Within HSE06-D3(BJ)//r2SCAN+rVV10, the reaction O-GaMe2* → O-Ga(CH2)* + CH4 (hydrogen transfer between ligands; following O-H* + GaMe3 → O-GaMe2* + CH4; the grafted Ga is bonded to one O and one OH of the surface) on α-cristobalite SiO2(101) with 4.9 single silanols per nm² (1.63 nm² cell) (remark: not checked against measurements; a lower path may exist; other bonds change too) is found to have an energy barrier of the reverse surface reaction, from adsorbed products of 4.19 eV.